Calculated properties

| Compound | Symmetry | Case | Theory | Remark | Result |
|---|---|---|---|---|---|
| α-Al2O3 | R-3c | Y on Al's site next to a vacancy of Al, charge -3 | DFT-r2SCAN | - | Bader atomic charge at a single Al site (distance to defect centre: 0.9 Å) 2.51 e; Bader atomic charge at a single O site (distance to defect centre: 1.1 Å) -1.62 e; Bader atomic charge at a single O site (distance to defect centre: 1.8 Å) -1.67 e; Bader atomic charge at a single O site (distance to defect centre: 2.0 Å) -1.67 e; Bader atomic charge at a single O site (distance to defect centre: 2.2 Å) -1.67 e; Bader atomic charge at a single O site (distance to defect centre: 2.4 Å) -1.67 e |
| AlN(0001) surface with three F atoms per four surface Al atoms | - | surface Al atom (bonded to 3 N, and to Cl of the adsorbate; 1.7 Å below the adsorbate-free surface's top heavy atom; one of 2 alike) beside intact adsorbed AlCl3, θ = 1.00 nm⁻² | r2SCAN on r2SCAN+rVV10 geometries | the slab has an unscreened polarization field; partly dissociated, with a bond stretched by over 18%; at best metastable, as a reacted form is lower; a bond of the surface opens | atoms-in-molecules (AIM) charge on Al in the ground state 2.40 e; atoms-in-molecules (AIM) charge on Al with the core vacancy present and its charge counted 2.63 e; full span of initial-state Al 2p3/2 XPS shifts within the set of like atoms (highest − lowest) 0.10 eV |